Calculated properties

According to DFT (r2SCAN), Ca₂LaSbO₆ (Pc) has a strongest infrared line of 378 cm-1, a strongest infrared line's intensity of 904 km/mol, a total infrared intensity of 7597 km/mol and a highest polar longitudinal frequency of 698 cm-1.